First-principles data

RPBE-D3//r2SCAN+rVV10 run on 3-hexyne adsorbed on amorphous SiO2 with 4.1 Si-CH3 per nm², coverage 0.69 per nm², reacted: C7H13 (with CH3 from the surface, on Si) (remark: not checked against measurements; one small patch, and a learned potential made the glass; other products may be lower) finished: reaction energy for chemisorption from the gas, with reaction at the surface (negative = exothermic) = -1.48 eV
vdW-DF2 run on MeOH adsorbed on bare θ-TaN(0001), ending in Ta, coverage 1.12 per nm², reacted: split into CH3O (on Ta) and H (on Ta), 1 O-H bond opened (remark: the same calculation in r2SCAN+rVV10 missed its lab check; the surface is metastable, as it has a lower form; other products may be lower) finished: reaction energy for chemisorption from the gas, with reaction at the surface (negative = exothermic) = -3.22 eV
r2SCAN+rVV10 run on SiCl₂/α-Al₂O₃(0001) adsorption system, bare surface, coverage 0.73 per nm², reacted: split into Si (on O) and 2 × Cl (on Al), 2 Si-Cl bonds opened (remark: not checked against measurements) finished: reaction energy for chemisorption from the gas, with reaction at the surface (negative = exothermic) = -4.17 eV
RPBE-D3//r2SCAN+rVV10 run on HfI4 adsorbed on Si(100)-(2×1), with one Cl on each dimer atom, coverage 0.85 per nm², reacted: split into HfClI3 (with Cl from the surface, unbound) and I (on Si), 1 Hf-I bond opened (remark: not checked against measurements; other products may be lower) finished: reaction energy for chemisorption from the gas, with reaction at the surface (negative = exothermic) = -0.60 eV
ωB97M-V//r2SCAN+rVV10 run on atomic N adsorbed on chlorinated monoclinic HfO2(-111), with 2.3 terminal Cl and 6.9 bridging Cl per nm², coverage 0.76 per nm², reacted: NCl (with Cl from the surface, on Hf) (remark: not checked against measurements; other products may be lower) finished: reaction energy for chemisorption from the gas, with reaction at the surface (negative = exothermic) = -1.59 eV
vdW-DF2 run on Hf(OEt)4 adsorbed on TiN(111), with a full layer of O in the places of the next N, coverage 0.68 per nm², reacted: split into HfC6H15O3 (on O) and C2H5O (on Ti), 1 Hf-O bond opened (remark: not checked against measurements; an idealized termination; counts from the monomer, though the vapour can be largely dimers; other products may be lower) finished: reaction energy for chemisorption from the gas, with reaction at the surface (negative = exothermic) = -2.97 eV
rev-vdW-DF2 run on trimethylindium (TMIn) adsorbed on a bare Cu(111) slab, coverage 1.14 per nm², reacted: split into InCH3 (on Cu) and 2 × CH3 (on Cu), 2 In-C bonds opened (remark: the same calculation in r2SCAN+rVV10 missed its lab check; other products may be lower) finished: reaction energy for chemisorption from the gas, with reaction at the surface (negative = exothermic) = -1.38 eV
rev-vdW-DF2 run on SiH2 adsorbed on bare Ru(0001), coverage 0.99 per nm², reacted: split into SiH (on Ru) and H (on Ru), 1 Si-H bond opened (remark: the same calculation in r2SCAN+rVV10 missed its lab check; other products may be lower) finished: reaction energy for chemisorption from the gas, with reaction at the surface (negative = exothermic) = -4.80 eV
vdW-DF2 run on H2Se adsorbed on bare CoSi2(111), ending in a Si-Co-Si trilayer, coverage 0.91 per nm², reacted: split into SeH (on Co and Si) and H (on Co), 1 Se-H bond opened (remark: not checked against measurements; other products may be lower) finished: reaction energy for chemisorption from the gas, with reaction at the surface (negative = exothermic) = -1.15 eV
HSE06-D3//r2SCAN+rVV10 run on SiH2Cl2 adsorbed on bare Ge(100), with buckled dimers (p(2×2)), coverage 0.78 per nm², reacted: split into SiH2Cl (on Ge) and Cl (on Ge), 1 Si-Cl bond opened (remark: the same calculation in r2SCAN+rVV10 missed its lab check; other products may be lower) finished: reaction energy for chemisorption from the gas, with reaction at the surface (negative = exothermic) = -1.72 eV
rev-vdW-DF2//r2SCAN+rVV10 run on HCl adsorbed on hydroxylated wurtzite ZnO(0001) with 5.6 bridging OH per nm², coverage 0.92 per nm², reacted: split into Cl (on Zn) and H (on O), 1 Cl-H bond opened (remark: not checked against measurements; the slab has an unscreened polarization field) finished: reaction energy for chemisorption from the gas, with reaction at the surface (negative = exothermic) = -2.18 eV
rev-vdW-DF2//r2SCAN+rVV10 run on SiMe3Cl adsorbed on hydroxylated monoclinic ZrO2(-111), with 4.5 bridging OH per nm², coverage 0.75 per nm², reacted: split into SiC3H9 (on O) and Cl (on Zr), 1 Si-Cl bond opened (remark: not checked against measurements; other products may be lower) finished: reaction energy for chemisorption from the gas, with reaction at the surface (negative = exothermic) = -1.68 eV
RPBE-D3//r2SCAN+rVV10 run on benzaldehyde adsorbed on amorphous Si3N4 with 4.3 NH2 and 4.3 NH per nm², coverage 0.86 per nm², reacted: its O on 1 Si, 1 of its C on 1 N, inserted into a surface bond, and in the surface 1 Si-N bond opened and 1 Si-N bond formed (remark: not checked against measurements; one small patch, and a learned potential made the glass; the surface is metastable, as it has a lower form; other products may be lower) finished: reaction energy for chemisorption from the gas, with reaction at the surface (negative = exothermic) = -1.08 eV
rev-vdW-DF2 run on SiI4 adsorbed on bare Co(0001), coverage 1.19 per nm², reacted: split into Si (on Co) and 4 × I (on Co), 4 I-Si bonds opened (remark: the same calculation in r2SCAN+rVV10 missed its lab check) finished: reaction energy for chemisorption from the gas, with reaction at the surface (negative = exothermic) = -5.84 eV
r2SCAN+rVV10 run on HBr adsorbed on hydroxylated anatase TiO₂(001) with 4.7 × 10¹⁴ terminal OH per cm², coverage 0.78 per nm², reacted: split into Br (unbound) and H (on O), 1 Br-H bond opened (remark: not checked against measurements; the real surface's reconstruction is left out; other products may be lower) finished: reaction energy for chemisorption from the gas, with reaction at the surface (negative = exothermic) = -0.62 eV
r2SCAN+rVV10 run on AlEt3 adsorbed on bare β-Ga2O3(010), coverage 0.73 per nm², reacted: split into AlC4H10 (on Ga and O) and C2H5 (on Ga), 1 Al-C bond opened (remark: not checked against measurements; counts from the monomer, though the vapour can be largely dimers; the surface is metastable, as it has a lower form; other products may be lower) finished: reaction energy for chemisorption from the gas, with reaction at the surface (negative = exothermic) = -5.26 eV